DFT results

r2SCAN run on GaCuTeSe in Cc finished: B0 = 61 GPa